Calculated properties

PBEsol (partly with r2SCAN force constants) + T-matrix and Boltzmann transport gives Ru on Si's site in 4H-SiC [P63mc] (4H polytype, hexagonal (h) Si site, neutral, 1e20 defects/cm³) (remark: the same calculation in r2SCAN missed its lab check; from a small supercell, whose images affect the defect strongly) a ⟨τph-def⁻¹⟩ at 2 THz (IFC perturbation only) of 0.078 ns⁻¹, a ⟨τph-def⁻¹⟩ at 3 THz (IFC perturbation only) of 0.44 ns⁻¹, a ⟨τph-def⁻¹⟩ at 4 THz (IFC perturbation only) of 1.7 ns⁻¹, a ⟨τph-def⁻¹⟩ at 6 THz (IFC perturbation only) of 37 ns⁻¹, a ⟨τph-def⁻¹⟩ at 8 THz (IFC perturbation only) of 110 ns⁻¹ and a ⟨τph-def⁻¹⟩ at 12 THz (IFC perturbation only) of 60 ns⁻¹.
HSE06 (partly with r2SCAN force constants) + T-matrix and Boltzmann transport gives a H interstitial (H_i) in AlN (+1 charge state, 1 × 10²⁰ defects per cm³, excluding phonon scattering by free carriers) (remark: the same calculation in r2SCAN missed its lab check on dopants that give free carriers; the defect's scattering is probably a little low; rough, as an atom is too loosely held to be harmonic) a ⟨τph-def⁻¹⟩ at 2 THz (IFC perturbation only) of 8.2 ns⁻¹, a ⟨τph-def⁻¹⟩ at 3 THz (IFC perturbation only) of 130 ns⁻¹, a ⟨τph-def⁻¹⟩ at 4 THz (IFC perturbation only) of 390 ns⁻¹, a ⟨τph-def⁻¹⟩ at 6 THz (IFC perturbation only) of 91 ns⁻¹, a ⟨τph-def⁻¹⟩ at 8 THz (IFC perturbation only) of 100 ns⁻¹ and a ⟨τph-def⁻¹⟩ at 12 THz (IFC perturbation only) of 130 ns⁻¹.
HSE06 (partly with r2SCAN force constants) + T-matrix and Boltzmann transport predicts that Mn on Ga's site in wurtzite GaN [P63mc] (charge -1, 5 unpaired electrons, no free-carrier scattering, 1e20 defects/cm³) (remark: the same calculation in r2SCAN missed its lab check on dopants that give free carriers; the defect's scattering is probably a little low; leaves out scattering by the defect's spin or reorientation) has a ⟨τph-def⁻¹⟩ at 1 THz (IFC perturbation only) of 0.036 ns⁻¹, a ⟨τph-def⁻¹⟩ at 1.5 THz (IFC perturbation only) of 0.18 ns⁻¹, a ⟨τph-def⁻¹⟩ at 2 THz (IFC perturbation only) of 0.60 ns⁻¹, a ⟨τph-def⁻¹⟩ at 3 THz (IFC perturbation only) of 4.5 ns⁻¹, a ⟨τph-def⁻¹⟩ at 4 THz (IFC perturbation only) of 45 ns⁻¹ and a ⟨τph-def⁻¹⟩ at 6 THz (IFC perturbation only) of 33 ns⁻¹.
PBEsol (partly with r2SCAN force constants) + T-matrix and Boltzmann transport gives Sb replacing Ga (Sb_Ga) in beta-Ga2O3 (oct. Ga site, uncharged, defect conc. 1E20/cm³) (remark: the same calculation in r2SCAN missed its lab check; the longest shear waves are probably too slow) a ⟨τph-def⁻¹⟩ at 1 THz (IFC perturbation only) of 0.94 ns⁻¹.
r2SCAN + T-matrix and Boltzmann transport gives Au replacing Al (Au_Al) in α-Al2O3 [No. 167] (+2 charge state, 1 × 10²⁰ defects per cm³, excluding phonon scattering by free carriers) (remark: this method missed its lab check on dopants that give free carriers; the defect's scattering is probably a little low) a ⟨τph-def⁻¹⟩ at 2 THz (IFC perturbation only) of 0.49 ns⁻¹, a ⟨τph-def⁻¹⟩ at 3 THz (IFC perturbation only) of 2.6 ns⁻¹, a ⟨τph-def⁻¹⟩ at 4 THz (IFC perturbation only) of 8.5 ns⁻¹, a ⟨τph-def⁻¹⟩ at 6 THz (IFC perturbation only) of 42 ns⁻¹, a ⟨τph-def⁻¹⟩ at 8 THz (IFC perturbation only) of 80 ns⁻¹ and a ⟨τph-def⁻¹⟩ at 12 THz (IFC perturbation only) of 140 ns⁻¹.
HSE06 (partly with r2SCAN force constants) + T-matrix and Boltzmann transport predicts that interstitial Na in diamond cubic Si [Fd-3m] (charge +1, no free-carrier scattering, 1e20 defects/cm³) (remark: the same calculation in r2SCAN missed its lab check on dopants that give free carriers) has a ⟨τph-def⁻¹⟩ at 1 THz (IFC perturbation only) of 0.017 ns⁻¹, a ⟨τph-def⁻¹⟩ at 1.5 THz (IFC perturbation only) of 0.095 ns⁻¹, a ⟨τph-def⁻¹⟩ at 2 THz (IFC perturbation only) of 0.34 ns⁻¹, a ⟨τph-def⁻¹⟩ at 3 THz (IFC perturbation only) of 3.0 ns⁻¹, a ⟨τph-def⁻¹⟩ at 4 THz (IFC perturbation only) of 38 ns⁻¹ and a ⟨τph-def⁻¹⟩ at 6 THz (IFC perturbation only) of 120 ns⁻¹.
HSE06 (partly with r2SCAN force constants) + T-matrix and Boltzmann transport gives As replacing N (As_N) in c-BN (1 × 10²⁰ neutral defects per cubic centimeter) (remark: the same calculation in r2SCAN missed its lab check) a ⟨τph-def⁻¹⟩ at 3 THz (IFC perturbation only) of 0.024 ns⁻¹, a ⟨τph-def⁻¹⟩ at 4 THz (IFC perturbation only) of 0.078 ns⁻¹, a ⟨τph-def⁻¹⟩ at 6 THz (IFC perturbation only) of 0.45 ns⁻¹, a ⟨τph-def⁻¹⟩ at 8 THz (IFC perturbation only) of 1.7 ns⁻¹, a ⟨τph-def⁻¹⟩ at 12 THz (IFC perturbation only) of 12 ns⁻¹ and a ⟨τph-def⁻¹⟩ at 16 THz (IFC perturbation only) of 66 ns⁻¹.
r2SCAN + T-matrix and Boltzmann transport predicts that Se on O's site in wurtzite ZnO [P63mc] (neutral, 1e20 defects/cm³) (remark: this method missed its lab check) has a ⟨τph-def⁻¹⟩ at 1.5 THz (IFC perturbation only) of 2.0 ns⁻¹, a ⟨τph-def⁻¹⟩ at 2 THz (IFC perturbation only) of 13 ns⁻¹, a ⟨τph-def⁻¹⟩ at 3 THz (IFC perturbation only) of 43 ns⁻¹ and a ⟨τph-def⁻¹⟩ at 4 THz (IFC perturbation only) of 38 ns⁻¹.
r2SCAN + T-matrix and Boltzmann transport predicts that As replacing Ga (As_Ga) in ZnInGaO4 [No. 160] (ordered model, charge q = 0, n_def = 1×10²⁰ cm⁻³) (remark: this method missed its lab check; the real, disordered material conducts heat much less well; rough, as an atom is too loosely held to be harmonic) has a ⟨τph-def⁻¹⟩ at 0.5 THz (IFC perturbation only) of 0.078 ns⁻¹, a ⟨τph-def⁻¹⟩ at 1 THz (IFC perturbation only) of 1.8 ns⁻¹, a ⟨τph-def⁻¹⟩ at 1.5 THz (IFC perturbation only) of 31 ns⁻¹, a ⟨τph-def⁻¹⟩ at 2 THz (IFC perturbation only) of 160 ns⁻¹, a ⟨τph-def⁻¹⟩ at 3 THz (IFC perturbation only) of 69 ns⁻¹ and a ⟨τph-def⁻¹⟩ at 4 THz (IFC perturbation only) of 60 ns⁻¹.
r2SCAN + T-matrix and Boltzmann transport predicts that Pd on In's site in bixbyite In2O3 [Ia-3] (S6-symmetric In site, charge +1, no free-carrier scattering, 1e20 defects/cm³) (remark: this method missed its lab check on dopants that give free carriers; the defect's scattering is probably a little low) has a ⟨τph-def⁻¹⟩ at 0.5 THz (IFC perturbation only) of 0.018 ns⁻¹, a ⟨τph-def⁻¹⟩ at 1 THz (IFC perturbation only) of 0.24 ns⁻¹, a ⟨τph-def⁻¹⟩ at 1.5 THz (IFC perturbation only) of 1.0 ns⁻¹, a ⟨τph-def⁻¹⟩ at 2 THz (IFC perturbation only) of 3.1 ns⁻¹, a ⟨τph-def⁻¹⟩ at 3 THz (IFC perturbation only) of 21 ns⁻¹ and a ⟨τph-def⁻¹⟩ at 4 THz (IFC perturbation only) of 34 ns⁻¹.
r2SCAN + T-matrix and Boltzmann transport predicts that N replacing O (N_O) in rutile GeO2 (neutral charge state, 1 unpaired electron, defect concentration 1 × 10²⁰ cm⁻³) (remark: this method missed its lab check; leaves out scattering by the defect's spin or reorientation) has a ⟨τph-def⁻¹⟩ at 1.5 THz (IFC perturbation only) of 0.030 ns⁻¹, a ⟨τph-def⁻¹⟩ at 2 THz (IFC perturbation only) of 0.093 ns⁻¹, a ⟨τph-def⁻¹⟩ at 3 THz (IFC perturbation only) of 0.53 ns⁻¹, a ⟨τph-def⁻¹⟩ at 4 THz (IFC perturbation only) of 3.0 ns⁻¹, a ⟨τph-def⁻¹⟩ at 6 THz (IFC perturbation only) of 11 ns⁻¹ and a ⟨τph-def⁻¹⟩ at 8 THz (IFC perturbation only) of 7.0 ns⁻¹.
HSE06 (partly with r2SCAN force constants) + T-matrix and Boltzmann transport predicts that I replacing As (I_As) in GaAs (+2 charge state, 1 × 10²⁰ defects per cm³, excluding phonon scattering by free carriers) (remark: the same calculation in r2SCAN missed its lab check on dopants that give free carriers; the defect's scattering is probably a little low) has a ⟨τph-def⁻¹⟩ at 0.5 THz (IFC perturbation only) of 0.041 ns⁻¹, a ⟨τph-def⁻¹⟩ at 1 THz (IFC perturbation only) of 0.84 ns⁻¹, a ⟨τph-def⁻¹⟩ at 1.5 THz (IFC perturbation only) of 8.6 ns⁻¹, a ⟨τph-def⁻¹⟩ at 2 THz (IFC perturbation only) of 46 ns⁻¹, a ⟨τph-def⁻¹⟩ at 3 THz (IFC perturbation only) of 35 ns⁻¹ and a ⟨τph-def⁻¹⟩ at 4 THz (IFC perturbation only) of 180 ns⁻¹.
HSE06 (partly with r2SCAN force constants) + T-matrix and Boltzmann transport predicts that C replacing In (C_In) in InP (+1 charge state, 1 × 10²⁰ defects per cm³, excluding phonon scattering by free carriers) (remark: the same calculation in r2SCAN missed its lab check on dopants that give free carriers; the defect's scattering is probably a little low) has a ⟨τph-def⁻¹⟩ at 0.5 THz (IFC perturbation only) of 0.023 ns⁻¹, a ⟨τph-def⁻¹⟩ at 1 THz (IFC perturbation only) of 0.67 ns⁻¹, a ⟨τph-def⁻¹⟩ at 1.5 THz (IFC perturbation only) of 10 ns⁻¹, a ⟨τph-def⁻¹⟩ at 2 THz (IFC perturbation only) of 41 ns⁻¹ and a ⟨τph-def⁻¹⟩ at 3 THz (IFC perturbation only) of 85 ns⁻¹.
PBEsol (partly with r2SCAN force constants) + T-matrix and Boltzmann transport predicts that Ga replacing Zr (Ga_Zr) in monoclinic ZrO2 [No. 14] (-1 charge state, 1 × 10²⁰ defects per cm³, excluding phonon scattering by free carriers) (remark: the same calculation in r2SCAN missed its lab check on dopants that give free carriers; the defect's scattering is probably a little low; the host's anharmonic force constants fit less well than usual) has a ⟨τph-def⁻¹⟩ at 1.5 THz (IFC perturbation only) of 2.4 ns⁻¹, a ⟨τph-def⁻¹⟩ at 2 THz (IFC perturbation only) of 11 ns⁻¹, a ⟨τph-def⁻¹⟩ at 3 THz (IFC perturbation only) of 93 ns⁻¹, a ⟨τph-def⁻¹⟩ at 4 THz (IFC perturbation only) of 98 ns⁻¹, a ⟨τph-def⁻¹⟩ at 6 THz (IFC perturbation only) of 87 ns⁻¹ and a ⟨τph-def⁻¹⟩ at 8 THz (IFC perturbation only) of 110 ns⁻¹.
r2SCAN + T-matrix and Boltzmann transport gives Si on Sb's site in AlSb [F-43m] (charge -1, no free-carrier scattering, 1e20 defects/cm³) (remark: this method missed its lab check on dopants that give free carriers; the defect's scattering is probably a little low) a ⟨τph-def⁻¹⟩ at 0.5 THz (IFC perturbation only) of 0.0013 ns⁻¹, a ⟨τph-def⁻¹⟩ at 1 THz (IFC perturbation only) of 0.036 ns⁻¹, a ⟨τph-def⁻¹⟩ at 1.5 THz (IFC perturbation only) of 0.56 ns⁻¹, a ⟨τph-def⁻¹⟩ at 2 THz (IFC perturbation only) of 3.0 ns⁻¹ and a ⟨τph-def⁻¹⟩ at 3 THz (IFC perturbation only) of 3.3 ns⁻¹.
HSE06 (partly with r2SCAN force constants) + T-matrix and Boltzmann transport gives a P interstitial (P_i) in zinc-blende GeSi (ordered structure, +1 charge state, defect concentration 1×10²⁰ cm⁻³, electron-phonon scattering neglected) (remark: the same calculation in r2SCAN missed its lab check on dopants that give free carriers; from a small supercell, whose images affect the defect strongly; the real, disordered material conducts heat much less well; rough, as an atom is too loosely held to be harmonic) a ⟨τph-def⁻¹⟩ at 0.5 THz (IFC perturbation only) of 0.0064 ns⁻¹, a ⟨τph-def⁻¹⟩ at 1 THz (IFC perturbation only) of 12 ns⁻¹, a ⟨τph-def⁻¹⟩ at 1.5 THz (IFC perturbation only) of 1.3 ns⁻¹, a ⟨τph-def⁻¹⟩ at 2 THz (IFC perturbation only) of 6.4 ns⁻¹, a ⟨τph-def⁻¹⟩ at 3 THz (IFC perturbation only) of 71 ns⁻¹ and a ⟨τph-def⁻¹⟩ at 4 THz (IFC perturbation only) of 130 ns⁻¹.
HSE06 (partly with r2SCAN force constants) + T-matrix and Boltzmann transport gives a F interstitial (F_i) in c-BAs (-1 charge state, 1 × 10²⁰ defects per cm³, excluding phonon scattering by free carriers) (remark: the same calculation in r2SCAN missed its lab check on dopants that give free carriers) a ⟨τph-def⁻¹⟩ at 1.5 THz (IFC perturbation only) of 0.10 ns⁻¹, a ⟨τph-def⁻¹⟩ at 2 THz (IFC perturbation only) of 0.32 ns⁻¹, a ⟨τph-def⁻¹⟩ at 3 THz (IFC perturbation only) of 1.6 ns⁻¹, a ⟨τph-def⁻¹⟩ at 4 THz (IFC perturbation only) of 7.8 ns⁻¹, a ⟨τph-def⁻¹⟩ at 6 THz (IFC perturbation only) of 19 ns⁻¹ and a ⟨τph-def⁻¹⟩ at 8 THz (IFC perturbation only) of 12 ns⁻¹.
PBEsol (partly with r2SCAN force constants) + T-matrix and Boltzmann transport predicts that Mg on Sn's site in rutile SnO2 [P42/mnm] (charge -2, no free-carrier scattering, 1e20 defects/cm³) (remark: the same calculation in r2SCAN missed its lab check on dopants that give free carriers; the defect's scattering is probably a little low) has a ⟨τph-def⁻¹⟩ at 1.5 THz (IFC perturbation only) of 0.52 ns⁻¹, a ⟨τph-def⁻¹⟩ at 2 THz (IFC perturbation only) of 2.0 ns⁻¹, a ⟨τph-def⁻¹⟩ at 3 THz (IFC perturbation only) of 34 ns⁻¹, a ⟨τph-def⁻¹⟩ at 4 THz (IFC perturbation only) of 47 ns⁻¹, a ⟨τph-def⁻¹⟩ at 6 THz (IFC perturbation only) of 75 ns⁻¹ and a ⟨τph-def⁻¹⟩ at 8 THz (IFC perturbation only) of 73 ns⁻¹.
r2SCAN + T-matrix and Boltzmann transport predicts that N replacing As (N_As) in AlAs (1 × 10²⁰ neutral defects per cubic centimeter) (remark: this method missed its lab check) has a ⟨τph-def⁻¹⟩ at 0.5 THz (IFC perturbation only) of 0.0031 ns⁻¹, a ⟨τph-def⁻¹⟩ at 1 THz (IFC perturbation only) of 0.073 ns⁻¹, a ⟨τph-def⁻¹⟩ at 1.5 THz (IFC perturbation only) of 0.74 ns⁻¹, a ⟨τph-def⁻¹⟩ at 2 THz (IFC perturbation only) of 4.0 ns⁻¹, a ⟨τph-def⁻¹⟩ at 3 THz (IFC perturbation only) of 40 ns⁻¹ and a ⟨τph-def⁻¹⟩ at 4 THz (IFC perturbation only) of 93 ns⁻¹.
PBEsol (partly with r2SCAN force constants) + T-matrix and Boltzmann transport predicts that a N interstitial (N_i) in MgO (-1 charge state, 1 × 10²⁰ defects per cm³, excluding phonon scattering by free carriers) (remark: the same calculation in r2SCAN missed its lab check on dopants that give free carriers; the defect's scattering is probably a little low; rough, as an atom is too loosely held to be harmonic) has a ⟨τph-def⁻¹⟩ at 2 THz (IFC perturbation only) of 160 ns⁻¹, a ⟨τph-def⁻¹⟩ at 3 THz (IFC perturbation only) of 46 ns⁻¹, a ⟨τph-def⁻¹⟩ at 4 THz (IFC perturbation only) of 94 ns⁻¹, a ⟨τph-def⁻¹⟩ at 6 THz (IFC perturbation only) of 140 ns⁻¹, a ⟨τph-def⁻¹⟩ at 8 THz (IFC perturbation only) of 180 ns⁻¹ and a ⟨τph-def⁻¹⟩ at 12 THz (IFC perturbation only) of 220 ns⁻¹.
PBEsol (partly with r2SCAN force constants) + T-matrix and Boltzmann transport gives C on N's site in beta-Si3N4 [P63/m] (2c (on the threefold axis) N site, neutral, 1 unpaired electron, 1e20 defects/cm³) (remark: the same calculation in r2SCAN missed its lab check; leaves out scattering by the defect's spin or reorientation; this method makes the pure crystal's conductivity far too high) a ⟨τph-def⁻¹⟩ at 2 THz (IFC perturbation only) of 0.13 ns⁻¹, a ⟨τph-def⁻¹⟩ at 3 THz (IFC perturbation only) of 1.0 ns⁻¹, a ⟨τph-def⁻¹⟩ at 4 THz (IFC perturbation only) of 1.7 ns⁻¹, a ⟨τph-def⁻¹⟩ at 6 THz (IFC perturbation only) of 23 ns⁻¹, a ⟨τph-def⁻¹⟩ at 8 THz (IFC perturbation only) of 38 ns⁻¹ and a ⟨τph-def⁻¹⟩ at 12 THz (IFC perturbation only) of 28 ns⁻¹.
PBEsol (partly with r2SCAN force constants) + T-matrix and Boltzmann transport predicts that a Li interstitial (Li_i) in InAs (+1 charge state, 1 × 10²⁰ defects per cm³, excluding phonon scattering by free carriers) (remark: the same calculation in r2SCAN missed its lab check on dopants that give free carriers; the defect's scattering is probably a little low; the host's gap nearly or wholly closes in this functional) has a ⟨τph-def⁻¹⟩ at 0.5 THz (IFC perturbation only) of 0.029 ns⁻¹, a ⟨τph-def⁻¹⟩ at 1 THz (IFC perturbation only) of 1.3 ns⁻¹, a ⟨τph-def⁻¹⟩ at 1.5 THz (IFC perturbation only) of 33 ns⁻¹ and a ⟨τph-def⁻¹⟩ at 2 THz (IFC perturbation only) of 41 ns⁻¹.
r2SCAN + T-matrix and Boltzmann transport gives In on C's site in C [Fd-3m] (charge +1, 2 unpaired electrons, no free-carrier scattering, 1e20 defects/cm³) (remark: this method missed its lab check on dopants that give free carriers; leaves out scattering by the defect's spin or reorientation; rough, as its spin state depends on the k-points) a ⟨τph-def⁻¹⟩ at 4 THz (IFC perturbation only) of 1.8 ns⁻¹, a ⟨τph-def⁻¹⟩ at 6 THz (IFC perturbation only) of 11 ns⁻¹, a ⟨τph-def⁻¹⟩ at 8 THz (IFC perturbation only) of 51 ns⁻¹, a ⟨τph-def⁻¹⟩ at 12 THz (IFC perturbation only) of 320 ns⁻¹, a ⟨τph-def⁻¹⟩ at 16 THz (IFC perturbation only) of 250 ns⁻¹ and a ⟨τph-def⁻¹⟩ at 24 THz (IFC perturbation only) of 130 ns⁻¹.
PBEsol (partly with r2SCAN force constants) + T-matrix and Boltzmann transport gives Li replacing Be (Li_Be) in wurtzite BeO [No. 186] (-1 charge state, 1 × 10²⁰ defects per cm³, excluding phonon scattering by free carriers) (remark: the same calculation in r2SCAN missed its lab check on dopants that give free carriers; the defect's scattering is probably a little low) a ⟨τph-def⁻¹⟩ at 3 THz (IFC perturbation only) of 0.33 ns⁻¹, a ⟨τph-def⁻¹⟩ at 4 THz (IFC perturbation only) of 1.2 ns⁻¹, a ⟨τph-def⁻¹⟩ at 6 THz (IFC perturbation only) of 8.9 ns⁻¹, a ⟨τph-def⁻¹⟩ at 8 THz (IFC perturbation only) of 62 ns⁻¹, a ⟨τph-def⁻¹⟩ at 12 THz (IFC perturbation only) of 66 ns⁻¹ and a ⟨τph-def⁻¹⟩ at 16 THz (IFC perturbation only) of 65 ns⁻¹.
r2SCAN + T-matrix and Boltzmann transport predicts that Si on Ga's site in zinc-blende GaSb [F-43m] (charge +1, no free-carrier scattering, 1e20 defects/cm³) (remark: this method missed its lab check on dopants that give free carriers; the defect's scattering is probably a little low) has a ⟨τph-def⁻¹⟩ at 0.5 THz (IFC perturbation only) of 0.0034 ns⁻¹, a ⟨τph-def⁻¹⟩ at 1 THz (IFC perturbation only) of 0.081 ns⁻¹, a ⟨τph-def⁻¹⟩ at 1.5 THz (IFC perturbation only) of 3.2 ns⁻¹, a ⟨τph-def⁻¹⟩ at 2 THz (IFC perturbation only) of 14 ns⁻¹ and a ⟨τph-def⁻¹⟩ at 3 THz (IFC perturbation only) of 0.84 ns⁻¹.
PBEsol (partly with r2SCAN force constants) + T-matrix and Boltzmann transport predicts that a substitutional In atom (In_Ge) in Ge (-1 charge state, 1 × 10²⁰ defects per cm³, excluding phonon scattering by free carriers) (remark: the same calculation in r2SCAN missed its lab check on dopants that give free carriers; the host's gap nearly or wholly closes in this functional) has a ⟨τph-def⁻¹⟩ at 0.5 THz (IFC perturbation only) of 0.017 ns⁻¹, a ⟨τph-def⁻¹⟩ at 1 THz (IFC perturbation only) of 0.33 ns⁻¹, a ⟨τph-def⁻¹⟩ at 1.5 THz (IFC perturbation only) of 6.6 ns⁻¹, a ⟨τph-def⁻¹⟩ at 2 THz (IFC perturbation only) of 63 ns⁻¹, a ⟨τph-def⁻¹⟩ at 3 THz (IFC perturbation only) of 32 ns⁻¹ and a ⟨τph-def⁻¹⟩ at 4 THz (IFC perturbation only) of 1.1 ns⁻¹.